DFT results

half-Heusler CdLiSb / DFT (r2SCAN) / formation enthalpy: -0.48 eV atom⁻¹
AlAs2Ga [P3m1] / r2SCAN+rVV10 / V/N: 22.6 A^3/atom
AlHf4N5 [P3m1] / DFT (r2SCAN) / theoretical density: 11.67 g/cm^3 / energy relative to competing phases: 166 meV/atom / cohesive energy Ec: 6.99 eV atom⁻¹ / electronic density of states at the Fermi level N(EF): 0.26 per eV per atom
CsEr2TaW2O12 [C2/c] / PBE0 (remark: 4f moments left out) / net spin moment: 0.00 μB/atom
chalcopyrite BeP2Si / QSGW with the vertex / bandgap Eg (QSGW + vertex): 2.16 eV / lowest direct QP bandgap (QSGW incl. vertex correction): 2.16 eV
Si2Te3 [P-31m] / r2SCAN+D4 / V/N: 28.5 A^3/atom
S13V7 [R3] / DFT (r2SCAN) / bulk modulus B0: 49 GPa
As4CdGe2Zn [I-4] / hybrid DFT (HSE06) / net spin moment: 0.00 μB/atom
Pt4TiV [Pmmm] / DFT (r2SCAN) / r2SCAN resistivity of a square wire of width 8 nm at 300 K: 15.0 μΩ·cm
HfN2Ta [P4/mmm] / DFT (r2SCAN) / formation enthalpy: -1.42 eV atom⁻¹
Al4GaZn3 [R-3m] / DFT (r2SCAN) / theoretical density: 4.99 g/cm^3 / energy relative to competing phases: 44 meV/atom / cohesive energy Ec: 2.66 eV atom⁻¹ / electronic density of states at the Fermi level N(EF): 0.36 per eV per atom
CuAl2-type NiTa2, (301) slab, NM calculation / DFT (r2SCAN) / WF: 4.03 eV
In2SnTe3 [Immm] / r2SCAN+rVV10 / net spin moment: 0.00 μB/atom
AsCsSe4Sr [P2_12_12_1], temperature: 300 / Boltzmann equation in PET-MAD, on a structure that the potential relaxed and DFT didn't / mean phonon thermal conductivity κph at 300 K from the Peierls-Boltzmann equation with a learned interatomic potential: 0.35 W m-1 K-1 / lattice thermal conductivity along the most conductive direction at 300 K from the Boltzmann transport equation with a machine-learned potential: 0.42 W m-1 K-1 / lowest directional lattice thermal conductivity at 300 K from the Boltzmann transport equation with a machine-learning interatomic potential: 0.24 W m-1 K-1 / ratio of κL along the most conductive direction to that along the least conductive at 300 K (Boltzmann transport, ML interatomic potential): 1.73 / average isotopically pure lattice thermal conductivity at 300 K (BTE, machine-learning potential): 0.36 W m-1 K-1 / MLIP-BTE average phonon linewidth normalized by frequency at 300 K: 4.93 %
Cs4CdPdTe4 [Ibam] / r2SCAN+rVV10 / theoretical density: 4.77 g/cm^3 / energy relative to competing phases: 107 meV/atom / cohesive energy Ec: 2.82 eV atom⁻¹
Al2InSb3 [P-4m2] / hybrid DFT (HSE06) / computed minimum direct energy gap: 1.47 eV / computed Eg^SOC: 1.24 eV
As6Co2Cs3Fe4 [Immm] / DFT (r2SCAN) / V/N: 23.8 A^3/atom
CuZnAuI4 [I-4] / r2SCAN+rVV10 / modulus of rigidity: 9 GPa / Young's modulus: 24 GPa
Fe5CoB2 [Pmmm] / DFT (r2SCAN) / formation enthalpy: -0.21 eV atom⁻¹
YTa2NbO6 [Ama2] / hybrid DFT (HSE06) / computed minimum direct energy gap: 2.12 eV / computed Eg^SOC: 2.03 eV
AgAsSb2 [P4mm] / r2SCAN, intrinsic part, bands filled at 300 K / SHC for spin along the spin-current direction (r2SCAN): 408 ħ/e S/cm / spin-Hall conductivity (SHC) at the r²SCAN level: 435 ħ/e S/cm
HfZrN2 [R-3m], spin-orbit: if heavy / Eliashberg theory (on r2SCAN's linear response, with PBEsol's spin-orbit correction) / clean-limit coherence length (r2SCAN, with any SOC correction): 51 nm / r2SCAN pairing gap variation over the Fermi surface, with spin-orbit correction if any: 47 % / electron–phonon coupling constant times mean square phonon energy (r2SCAN, including any spin–orbit correction): 1161 meV²
Be3Se4Zn [I-42m], temperature: 300 / r2SCAN+rVV10 / largest eigenvalue of κ_lat (r2SCAN, phonon BTE, T = 300 K): 27.02 W m-1 K-1 / average LTC at 300 K excluding isotope scattering, from r2SCAN Boltzmann transport calculations: 30.44 W m-1 K-1 / four-phonon contribution to the total scattering rate of heat-carrying phonons at 300 K (BTE, r2SCAN): 6.1 % / Λ at κ_cum/κL = 0.5 (r2SCAN phonon BTE, 300 K): 180.5 nm / κL along a at 300 K (BTE, r2SCAN): 27.02 W m-1 K-1 / component of the lattice thermal conductivity tensor along b at 300 K (DFT-r2SCAN, BTE): 27.02 W m-1 K-1
Be5PdTe6 [P4_2/mmc] / DFT (r2SCAN) / net spin moment: 0.00 μB/atom
InGa2AlBi2Sb2 [Pmm2] / DFT (r2SCAN) / formation enthalpy: -0.13 eV atom⁻¹
C3Cl7FHf4V3 [P3m1], wavelength: 555, thickness: 200 / r2SCAN, from the optical spectrum / plasma frequency ωp of the free electrons: 2.09 eV
N10NbSr5Ti2Zr2 [P4] / r2SCAN+rVV10 / formation enthalpy: -1.56 eV atom⁻¹
AgScSe2 [P-3m1] / hybrid DFT (HSE06) / formation enthalpy: -1.28 eV atom⁻¹
ZrTiO4 [P21212] / hybrid DFT (HSE06) / formation enthalpy: -3.34 eV atom⁻¹; vs experiment: ZrTiO4 (Pbcn): formation enthalpy = -2024.1 kJ/mol, or -3.4964 eV/atom (298 K)
Hg2Se6Ta3 [P3m1], gap: HSE06 / Meep, on r2SCAN+rVV10 / best focus (BF) difference between two pitches on the photomask: 6.0 nm / dense-line contrast of the mask: 95.6 %
YAu8Al4 [I4/mmm] / DFT (r2SCAN) / computed bandgap: 0.00 eV
zinc-blende InAs [F-43m] / Boltzmann equation in r2SCAN+rVV10 / wave-like tunneling fraction of the lattice thermal conductivity at 300 K from the Boltzmann transport equation with r2SCAN: 0.85 % / lattice thermal conductivity anisotropy ratio κ_max/κ_min at 300 K (BTE, r2SCAN): 1.00 / worst-direction phonon thermal conductivity kph at 300 K (Boltzmann transport, r2SCAN): 26.81 W m-1 K-1 / mean relative phonon linewidth at 300 K (BTE, r2SCAN): 0.96 % / r²SCAN+rVV10 κl,avg at T = 300 K: 26.81 W m-1 K-1; vs experiment: thermal conductivity = 27 W/(m K) (zincblende, 298 K)